{"compound": "BaFe2Sb2", "space_group": "I4/mmm, tetragonal", "method": "DFT-PBEsol", "remark": "not the ground state", "net magnetic moment [μB per atom]": 0.9}
{"compound": "Hf4Si2AsPTe4", "space_group": "I-42m, tetragonal", "method": "rev-vdW-DF2", "density of states within about 0.4 eV of the Fermi level [states/eV per atom]": 0.243}
{"compound": "Al2SeS", "space_group": "R3m, rhombohedral", "method": "PET-OMAD-S (machine-learned potential)", "lowest optical phonon at the zone centre (negative if imaginary) [cm⁻¹]": 67.64}
{"compound": "Mo3S3Se2Te", "space_group": "Cm", "system": "-0.75% biaxial strain in the (001) plane", "method": "rVV10", "lowest optical phonon at the zone centre (negative if imaginary) [cm⁻¹]": 92.06}
{"compound": "BiTe2", "space_group": "C2/m, monoclinic", "method": "DFT (LDA)", "remark": "without LO-TO splitting", "highest zone-center phonon frequency [cm⁻¹]": 137}
{"compound": "Cu2WBr6", "space_group": "R-3, rhombohedral", "method": "rVV10+SOC", "remark": "doubtful: a missing or small moment may come from starting with too little spin, or none", "net magnetic moment [μB per atom]": 0.0}
{"compound": "TiWRuC", "space_group": "P-6m2, hexagonal", "method": "OFR2", "volume [Å³ per atom]": 13}
{"compound": "VWIr2", "space_group": "Cmmm", "method": "DFT-PBEsol", "calculated band gap [eV]": 0.0}
{"compound": "Sc2TeSe", "space_group": "P-6m2", "method": "DFT-PBEsol", "density of states within about 0.2 eV of the Fermi level [states/eV per atom]": 0.711, "mean Fermi velocity [10⁵ m/s]": 3.019, "shear modulus (Hill average) [GPa]": 44.80, "Young's modulus (Hill average) [GPa]": 113.1, "Drude plasma energy (mean over directions) [eV]": 3.002, "Drude plasma energy (in the basal plane) [eV]": 2.874}
{"compound": "La2CdCu", "space_group": "P4/mmm, tetragonal", "system": "in the La2AgCu lattice", "method": "DFT-HSE06", "remark": "without LO-TO splitting", "highest zone-center phonon frequency [cm⁻¹]": 117}
{"compound": "Sr2AsCl", "space_group": "R-3m, rhombohedral", "method": "r2SCANh", "calculated band gap [eV]": 2.2}
{"compound": "AlGa3NAs3", "space_group": "Pm, monoclinic", "method": "DFT-r2SCAN", "remark": "without LO-TO splitting", "highest zone-center phonon frequency [cm⁻¹]": 635}
{"compound": "Al4P3As", "space_group": "R3m, rhombohedral", "system": "external pressure of 2 GPa", "method": "DFT-r2SCAN", "remark": "without LO-TO splitting", "highest zone-center phonon frequency [cm⁻¹]": 477}
{"compound": "Pt3Tl", "space_group": "Pm-3m", "method": "PET-OMAD-S (machine-learned potential)", "volume [Å³ per atom]": 16}
{"compound": "Ti2Sn3C5", "space_group": "P3m1, trigonal", "method": "DFT-PBEsol", "hole mass (harmonic mean over directions) [m_e]": 0.460, "shear modulus (Hill average) [GPa]": 71.91, "Young's modulus (Hill average) [GPa]": 185.3, "elastic constant C11 [GPa]": 267.7, "elastic constant C12 [GPa]": 119.9}
{"compound": "Pd3Hg", "space_group": "I4/mmm, tetragonal", "method": "DFT-PBEsol", "remark": "without LO-TO splitting", "highest zone-center phonon frequency [cm⁻¹]": 198}